Calculated properties

| Crystal | System | Functional | Remark | Isotropic part of the nitrogen-14 hyperfine tensor [MHz] | ¹⁴N anisotropic hyperfine constant b (A∥ = a + 2b) [MHz] |
|---|---|---|---|---|---|
| beta-Si3N4 | As_Si defect, charge 0, spin 1/2, about Cs symmetry, nucleus: N with 2 Si at 1.68 to 1.71 Å and 1 As at 1.93 Å, 1.93 Å from the atom with the most spin, mean of 2 alike | r2SCAN on HSE06 geometries | this charge is never the stable one; in a test radical the isotropic part was over 25% off the all-electron value | 96.8 | 11.1 |